First-principles data

Calculations on aniline adsorbed on amorphous Al₂O₃ with 7.2 × 10¹⁴ F atoms/cm² (surface cell area 1.11 nm², p = 10 Pa) with transition-state theory on rev-vdW-DF2//r2SCAN+rVV10 (remark: not checked against measurements; includes a rearrangement of the surface; one patch of a glass that a learned potential made; the slab has a lower form) yield a log10 of the equilibrium fractional coverage by the intact molecule, ignoring reactions (250 °C) of 0.0.